First-principles data

Calculations on tetragonal (P42/nmc) ZrO2 with Sr on 3.12% of the cation sites and compensating vacancies on 1.56% of the O sites (clamped to the polar phase's (111) plane at -3% biaxial strain, in its own lowest orientation, one quasi-random Zr31SrO63 cell) with LDA (remark: not checked against measurements; the tetragonal cell is distorted, and is tetragonal only on average) yield a shortest pseudocubic lattice parameter of 5.070 Å, a bpc (apc ≤ bpc ≤ cpc) of 5.074 Å and a long-axis lattice parameter of the pseudocubic cell of 5.192 Å.